Formula, Case, Theory, Remark, Result
non-crystalline Si₃N₄ with 4.3 surface NH₂ and 4.3 surface NH per square nanometer, "reaction N-H* + PCl3 → N-PCl2* + HCl, 1.16 nm² surface unit cell, gas-phase pressure of 10 Pa", transition-state theory on r2SCAN+rVV10, not checked against measurements; its edge-sharing tetrahedra may be unusually reactive; one patch of a glass that a learned potential made; the adsorbed by-product has given its proton to another atom; the slab has a lower form, activation energy from the local Arrhenius slope for gaseous product desorption at 250 °C 1.16 eV; log10 A (s⁻¹) for desorption of the gaseous product at 250 °C 16.2; log10 of the rate coefficient for desorption of the gaseous product in s⁻¹ at 250 °C 5.1
amorphous TiO₂ surface with an OH density of 4.1 nm⁻², "reaction [C4H9S]* + Ti(NMe2)4 → NMe2* + [C4H9S]Ti(NMe2)3 (Ti(NMe2)4 = tetrakis(dimethylamido)titanium) at a full inhibitor layer of butanethiol (bound by BuSH + OH* → C4H9S* + H2O; 2.7 per nm²), 1.46 nm² surface unit cell, gas-phase pressure of 10 Pa", transition-state theory on HSE06-D3(BJ)//r2SCAN+rVV10, not checked against measurements; in the adsorbed product the ligand only bridges to the surface; one patch of a glass that a learned potential made; with estimated vibrations, activation energy from the local Arrhenius slope for gaseous product desorption at 250 °C 1.71 eV; log10 of the rate coefficient for desorption of the gaseous product in s⁻¹ at 250 °C 7.4
amorphous Al₂O₃ surface with an OH density of 7.2 nm⁻², "reaction [C2H3O2]* + Ru(tmm)(CO)3 → [C2H3O2]Ru(tmm)(CO)2* + CO (Ru(tmm)(CO)3 = tricarbonyl(trimethylenemethane)ruthenium) at a full inhibitor layer of acetic acid (bound by AcOH + OH* → C2H3O2* + H2O; 5.4 per nm²), less one molecule per cell,, 1.11 nm² surface unit cell, gas-phase pressure of 10 Pa", transition-state theory on HSE06-D3(BJ)//r2SCAN+rVV10, not checked against measurements; one patch of a glass that a learned potential made; the reference layer relaxed to a lower form; the slab has a lower form; with estimated vibrations, activation energy from the local Arrhenius slope for gaseous product desorption at 250 °C 0.29 eV; log10 of the rate coefficient for desorption of the gaseous product in s⁻¹ at 250 °C 12.3
amorphous SiO₂ surface with an OH density of 4.1 nm⁻², "reaction O-H* + HfCl4 → O-HfCl3* + HCl at a full inhibitor layer of trimethoxy(propyl)silane (bound by Si(nPr)(OMe)3 + H* → SiC5H13O2* + CH4O; 2.8 per nm²), 1.45 nm² surface unit cell, gas-phase pressure of 10 Pa", transition-state theory on ωB97M-V//r2SCAN+rVV10, not checked against measurements; one patch of a glass that a learned potential made; the separated products may be too high; the slab has a lower form; with estimated vibrations, activation energy from the local Arrhenius slope for gaseous product desorption at 250 °C 0.48 eV; log10 of the rate coefficient for desorption of the gaseous product in s⁻¹ at 250 °C 11.0
amorphous WO₃ with 4.1 OH/nm² (model of the native oxide on W), "reaction O-H* + Ru(EtCp)2 → O-Ru(EtCp)* + EtCpH (Ru(EtCp)2 = bis(ethylcyclopentadienyl)ruthenium) at a full inhibitor layer of butylphosphonic acid (bound by BuPO3H2 + OH* → PC4H10O3* + H2O; 1.4 per nm²), less one molecule per cell,, 1.46 nm² surface unit cell, gas-phase pressure of 10 Pa", transition-state theory on rev-vdW-DF2//r2SCAN+rVV10, not checked against measurements; one patch of a glass that a learned potential made; the separated products may be too high; with estimated vibrations, activation energy from the local Arrhenius slope for gaseous product desorption at 250 °C 0.74 eV; log10 of the rate coefficient for desorption of the gaseous product in s⁻¹ at 250 °C 12.5
bare Cu(111), "reaction [C4H9O3P]H* + Hf(OtBu)4 → [C4H9O3P]Hf(OtBu)3* + tBuOH (Hf(OtBu)4 = tetrakis(tert-butoxo)hafnium) at a full inhibitor layer of butylphosphonic acid (bound by BuPO3H2 → PC4H10O3* + ½ H2; 5.4 per nm²), less one molecule per cell,, 1.48 nm² cell, gas at 10 Pa", transition-state theory on rev-vdW-DF2//r2SCAN+rVV10, "not checked against measurements; a chelated product may be lower; a product has no bond to the surface, and might desorb; the reference layer relaxed to a lower form; the separated products may be too high; with estimated vibrations", activation energy from the local Arrhenius slope for gaseous product desorption at 250 °C 0.36 eV; log10 of the rate coefficient for desorption of the gaseous product in s⁻¹ at 250 °C 10.0
amorphous HfO₂ surface with an OH density of 6.7 nm⁻², "reaction O-H* + Hf(MeCp)2Me2 → O-Hf(MeCp)2Me* + CH4 (Hf(MeCp)2Me2 = dimethylbis(methylcyclopentadienyl)hafnium), 1.19 nm² surface unit cell, gas-phase pressure of 10 Pa", transition-state theory on r2SCAN+rVV10, not checked against measurements; one patch of a glass that a learned potential made, activation energy from the local Arrhenius slope for gaseous product desorption at 250 °C 0.17 eV; log10 A (s⁻¹) for desorption of the gaseous product at 250 °C 12.9; log10 of the rate coefficient for desorption of the gaseous product in s⁻¹ at 250 °C 11.3
"hydroxylated monoclinic ZrO2(-111), with 4.5 bridging OH per nm²", "reaction O-H* + RuCpEt(CO)2 → O-RuEt(CO)2* + CpH (RuCpEt(CO)2 = dicarbonyl(cyclopentadienyl)(ethyl)ruthenium), 1.33 nm² cell, gas at 10 Pa", transition-state theory on optB88-vdW//r2SCAN+rVV10, not checked against measurements, activation energy from the local Arrhenius slope for gaseous product desorption at 250 °C 0.81 eV; log10 of the rate coefficient for desorption of the gaseous product in s⁻¹ at 250 °C 9.8
amorphous Ta₂O₅ surface with an OH density of 4.7 nm⁻², "reaction [C2H3O2]H* + HfCl4 → [C2H3O2]HfCl3* + HCl at a full inhibitor layer of acetic acid (bound by AcOH + OH* → C2H3O2* + H2O; 3.9 per nm²), 1.27 nm² surface unit cell, gas-phase pressure of 10 Pa", transition-state theory on ωB97M-V//r2SCAN+rVV10, not checked against measurements; one patch of a glass that a learned potential made; the slab has a lower form; with estimated vibrations, activation energy from the local Arrhenius slope for gaseous product desorption at 250 °C 0.23 eV; log10 of the rate coefficient for desorption of the gaseous product in s⁻¹ at 250 °C 12.8